Computed values

MnS (I-4m2), Bi_Mn defect, 1/16 substitution
functional: GGA-PBE
substitution energy: 2.14 eV

BiSbSeTe2 (R3m), Zn_Sb defect, 1/7 substitution
functional: PET-OMAD-S+D3(BJ) (machine-learned potential)
substitution energy: 0.05 eV